First-principles data

| Formula | Space group | Functional | Magnetic moment per atom [μB per atom] |
|---|---|---|---|
| Hf3HgB4 | Pmmm | r2SCAN meta-GGA | 0.00 |
| URh2Pd | P4/mmm | r2SCAN meta-GGA | 0.17 |
| LiScCu2P2 | P-3m1 | r2SCAN meta-GGA | 0.00 |
| fluorite-type SrBr2 | - | r2SCAN+rVV10 | 0.00 |
| Ru2PdBe2 | I4/mmm | r2SCAN meta-GGA | 0.00 |
| SrRu2Si2 | I4/mmm | r2SCAN meta-GGA | 0.00 |
| NbO2(OCN) | P2_1/m | rev-vdW-DF2 | 0.00 |
| NaZnSb | Pnma | HSE06+D3 | 0.00 |